First-principles data

According to DFT-LDA, InSbSSe2 (P3m1) (remark: without LO-TO splitting) has a highest zone-center phonon frequency of 226 cm-1.
According to MACE-MPA-0 (machine-learned potential), CaIrMnSi2 (I-4m2, tetragonal) has a formation energy of -0.70 eV/atom.
At the GLLB-SC level, SrHfO3 (Cmcm, orthorhombic) (ε_biax = -1% in the (001) plane) shows a theoretical band gap of 7.02 eV. When unstrained SrHfO3 (cubic perovskite, Pm-3m) is measured, the band gap is 6.1 eV.
At the DFT (PBEsol) level, Hg2Mg3ZnS6 (Cm, monoclinic) shows a mean electron effective mass of 0.15 m_e.
According to HSE06 hybrid DFT, InGa3P2Sb2 (P-4m2, tetragonal) (ε_biax = -2% in the (001) plane) has a volume of 25.2 Å³/atom.
According to r2SCAN meta-GGA, ordered InSb0.75P0.25 (Cm, monoclinic) has a density of 5.431 g/cm³, a mean distance to the nearest neighbour of 2.706 Å, a lattice constant a of 16.77 Å, a lattice constant b of 4.511 Å, a lattice constant c of 7.809 Å and a β of the conventional cell of 117.7 °.
At the r2SCAN meta-GGA level, Cs3BO3 (P63/m, hexagonal) (remark: without LO-TO splitting) shows a highest zone-center phonon frequency of 1205 cm-1.
At the r2SCAN meta-GGA level, As2S5 (Fdd2, orthorhombic) (remark: without LO-TO splitting) shows a highest zone-center phonon frequency of 507 cm-1.
According to PET-MAD-S 1.6+D3(BJ) (machine-learned potential), In4GaAl3As8 (I-4m2, tetragonal) has a shear modulus (Hill average) of 31.58 GPa, a Young's modulus (Hill average) of 81.26 GPa, an elastic constant C11 of 112.4 GPa, an elastic constant C12 of 28.29 GPa, an elastic constant C13 of 49.85 GPa and an elastic constant C33 of 90.82 GPa.
According to HISS, Ga4N2PAs (I-42m, tetragonal) (remark: without LO-TO splitting) has a highest zone-center phonon frequency of 548 cm-1.
At the rVV10 level, HfSnS2Te2 (P3m1) shows a volume of 27.9 Å³/atom.
According to optB88-vdW, Ir2PdGa3 (P4/mmm) has a volume of 14.6 Å³/atom.
At the r2SCAN meta-GGA level, ordered Sn0.5Ge0.5 (P3m1, trigonal) (at 3 gigapascals) shows a change in volume of -5.034 %.
At the r2SCAN meta-GGA level, Ca3AgAl3Sn2 (P-62m, hexagonal) shows a density of 4.311 g/cm³, a mean distance to the nearest neighbour of 2.913 Å, a lattice constant a of 7.288 Å, a lattice constant c of 4.575 Å and a mean distance from the Ag site to its 9 nearest neighbours of 2.896 Å.
According to rev-vdW-DF2, Au2CdGeSe2S2 (P1, triclinic) (remark: doubtful: it includes the strain energy of another functional's geometry) has a formation energy of -0.24 eV/atom.
At the HLE17 level, Ca2CoZnO2Se2 (P3m1) (remark: not the ground state) shows a net magnetic moment of 0.37 μB/atom.